Calculated properties

At the r2SCAN level, the Co_Al defect in tetragonal Al3Zr in I4/mmm (the 4c Al site, D023 structure) (remark: not checked against measurements) shows a formation energy above that of the most favorable Co site, at the Al-rich extreme where the formation energy of a native defect falls to zero of 0.83 eV, a formation energy above that of the most favorable Co site, at the Zr-rich extreme where the formation energy of a native defect falls to zero of 0.00 eV and a ΔEf relative to the most stable Co site (midpoint chemical potentials) of 0.00 eV.

At the RPBE level, the Co_Si defect in orthorhombic TiSi in Pnma (remark: not checked against measurements; it's magnetic in only some functionals) shows a formation energy above that of the most favorable Co site, at the Ti-rich extreme where the formation energy of a native defect falls to zero of 0.00 eV, a formation energy above that of the most favorable Co site, at the Si-rich extreme where the formation energy of a native defect falls to zero of 2.58 eV and a ΔEf relative to the most stable Co site (midpoint chemical potentials) of 0.00 eV.